* LaIr5Al2 (space group I4/mmm), on the lattice of LaPt5Al2: DFT-PBEsol average DOS within approximately ±0.2 eV of the Fermi level 0.709 states/eV per atom
* Cu2Ag5 (space group C2/m), on the lattice of Pt2Ag5: PET-OMat-S (machine-learned potential) lowest optical-branch frequency at the BZ center (negative for an imaginary mode) 53.58 1/cm
* ZrAgGe2 (space group P4/nmm, no. 129): hybrid DFT (HSE06) cell volume per atom 18.0 A^3/atom
* TiZr2N3 (space group P63/mmc): HSE12+SOC calculated bandgap 0.00 eV
* BaScPdCd (space group R3m, no. 160): hybrid DFT (HSE06) calculated bandgap 0.00 eV
* Cs2ZnF4 (space group I4/mmm), on the lattice of Fr2ZnF4: DFT (r2SCAN) lowest optical-branch frequency at the BZ center (negative for an imaginary mode) 59.33 1/cm, mean electronic dielectric constant ε∞ 2.349, static refractive index n(0) averaged over directions 1.533, birefringence (ne − no) -0.016
* NaYSeTe (space group R3m): DFT-PBEsol static dielectric constant 15.0
* CuAgCl2 (space group P-4m2, no. 115): DFT-PBEsol cell volume per atom 21.6 A^3/atom
* LaCuIn2Si (space group Imm2): MACE-MPA-0 (machine-learned potential) (remark: doubtful: it relaxed to a cell whose proportions differ from the given one's by over 8%) cell volume per atom 22.5 A^3/atom
* ordered Sc0.75Al0.25N (space group Pm-3m, no. 221), ε_biax = +4.5% in the (001) plane: rSCAN calculated bandgap 0.67 eV
* Hf4Fe (space group I4/m, no. 87), pressure: 6 GPa: DFT (r2SCAN) lowest optical-branch frequency at the BZ center (negative for an imaginary mode) 42.35 1/cm
* KPt2P2 (space group I4/mmm, no. 139): PET-MAD-S 1.6 (machine-learned potential) G_VRH 15.08 GPa, VRH Young's modulus 39.73 GPa, elastic tensor component C11 105.9 GPa, elastic tensor component C12 8.19 GPa, elastic tensor component C13 18.72 GPa, elastic tensor component C33 43.62 GPa